First-principles data

With r2SCAN meta-GGA, we obtain for CeNiRu2B2 (Cmmm) a resistivity times mean free path along worst axis of 24.4 ×10⁻¹⁶ Ω m² and a spin polarisation of current of -35 %.
Calculations on SnBi2CaO6 (#146) with r2SCAN meta-GGA yield a volume of 15 Å³ per atom.
Calculations on Ca2Pt3Ga5 (Ibam) with r2SCAN meta-GGA yield a calculated band gap with spin-orbit coupling of 0.00 eV.
With r2SCAN meta-GGA, we obtain for In2IrHf6 (#189) a colour CIELAB (L*) of 75, a colour CIELAB (a*) of 1, a colour CIELAB (b*) of 2 and a colour CIELAB (C*) of 2.
Calculations on La4InSn3 (Pmm2) with r2SCAN meta-GGA yield an elastic constant (C44) of 25.8 GPa, an elastic constant (C55) of 17.4 GPa and an elastic constant (C66) of 59.7 GPa.
With r2SCAN meta-GGA, we obtain for NiWB (#62) a states at Fermi level with spin-orbit coupling of 0.55 per eV per atom and a cohesive energy with spin-orbit coupling of 6.47 eV/atom.
Calculations on Pt3Cd2Ga (R-3m) with r2SCAN meta-GGA yield a nearest neighbours (Pt–Ga) of 2.52 Å and a nearest neighbours (Cd–Cd) of 2.87 Å.
With r2SCAN meta-GGA, we obtain for Ti5Zn4Ga (P4/mmm) an absorption of a small sphere in water (400 to 700 nm) of 16 μm²/μm³ and an absorption of a small sphere in water (700 to 1350 nm) of 6.1 μm²/μm³.
With r2SCAN+rVV10, we obtain for LiRbSb2Se4 (#63) a field gradient Vzz (Rb) of -1.59 ×10²¹ V/m², a field gradient's asymmetry (Rb) of 0.55, a quadrupole coupling size (Rb) of 5.13 MHz, a highest NQR line (Rb) of 2.69 MHz, a field gradient Vzz (Li) of -0.107 ×10²¹ V/m² and a field gradient's asymmetry (Li) of 0.64.
With r2SCAN + SOC, we obtain for ZnSe (zinc selenide) (#160) a r2SCAN gap with the coupling of 1.76 eV. Measurements on ZnSe (F-43m) find a band gap of 2.6 eV (300 K).
With r2SCAN meta-GGA, we obtain for Ca3Ni2Zn9 (Immm) a field gradient Vzz (Ni) of 2.09 ×10²¹ V/m², a field gradient's asymmetry (Ni) of 0.93, a quadrupole coupling size (Ni) of 8.20 MHz and a highest NQR line (Ni) of 4.65 MHz.
With r2SCAN meta-GGA, we obtain for AgPd6Fe2 (#12) (remark: metallic, and in good metals electrons carry most of the heat) a bulk over shear modulus of 3.21, a longitudinal sound speed of 4.68 km/s, a transverse sound speed of 2.20 km/s, a mean sound speed of 2.47 km/s, a Debye temperature of 300 K and a minimum lattice thermal conductivity of 0.84 W/(m K).
With r2SCAN meta-GGA, we obtain for Sn2ZnAuBa (#119) a mean interband ε2 from 800 to 2500 nm of 14.
Calculations on Ga5ZnBa2 (#63) with r2SCAN meta-GGA yield a volume of 25 Å³ per atom.
Calculations on InAu3Ag4 (#71) with r2SCAN meta-GGA yield an electrons per atom (filled shells, Ag 4d) of 9.9, a band centre from the Fermi level (filled shells, Ag 4d) of -4.74 eV, an electrons per atom (filled shells, Au 5d) of 9.7, a band centre from the Fermi level (filled shells, Au 5d) of -4.61 eV, an electrons per atom (filled shells, In 5s) of 1.4 and a band centre from the Fermi level (filled shells, In 5s) of -5.92 eV.
Calculations on Aurivillius-phase Ti3Bi2La2O12 with r2SCAN meta-GGA yield a field gradient Vzz (La) of 2.15 ×10²¹ V/m², a field gradient's asymmetry (La) of 0.00, a quadrupole coupling size (La) of 10.7 MHz, a highest NQR line (La) of 2.30 MHz, a field gradient Vzz (Bi) of -25.3 ×10²¹ V/m² and a field gradient's asymmetry (Bi) of 0.00.